With r2SCAN, we obtain for marcasite-type OsTe2 a field gradient Vzz (Os) of -10.7 ×10²¹ V/m², a field gradient's asymmetry (Os) of 0.65, a quadrupole coupling size (Os) of 222 MHz and a highest NQR line (Os) of 119 MHz.
Calculations on the 193Ir Mössbauer spectrum of La2NiIr3 in R-3m with r2SCAN yield a quadrupole splitting (Ir) of -4.47 mm/s, a field gradient Vzz (Ir) of -28.1 ×10²¹ V/m² and a field gradient's asymmetry (Ir) of 0.44.
Calculations on NbVNi14 in P4/mmm with r2SCAN yield a field gradient Vzz (Nb) of 0.52 ×10²¹ V/m², a field gradient's asymmetry (Nb) of 0.31, a quadrupole coupling size (Nb) of 4.00 MHz, a highest NQR line (Nb) of 0.661 MHz, a field gradient Vzz (V) of -0.16 ×10²¹ V/m² and a field gradient's asymmetry (V) of 0.80.
With r²SCAN+U+rVV10, we obtain for V3TeBr4Cl3 in P1, no. 1 a hole mass (at 13° from c) of 3.6 m_e, a hole mass (at 13° from the normal to the bc plane) of 6.5 m_e and a hole mass (at 11° from the normal to the ac plane) of 21 m_e.
Calculations on Cu2AuAsSe4 in I-42m, no. 121 with r2SCAN yield a quadrupole coupling size (Au) of 107 MHz and a highest NQR line (Au) of 53.7 MHz.
With r²SCAN with spin–orbit coupling, we obtain for electrons in Sr4SbAsO in I4mm a highest power factor over relaxation time (900 K) of 16 ×10¹⁰ W/(m K² s).
With PBE0, we obtain for the Ca_{La}-H_{i} associate in rhombohedral LaAlO3 a transition level above valence band (+1/0) of 0.54 eV and a transition level above valence band (0/-2) of 4.96 eV.
Calculations on Au-197 Mossbauer data on Ca3Au2 in R-3, no. 148 with r2SCAN yield a quadrupole splitting (Au) of -1.30 mm/s, a field gradient Vzz (Au) of -11.4 ×10²¹ V/m² and a field gradient's asymmetry (Au) of 0.69.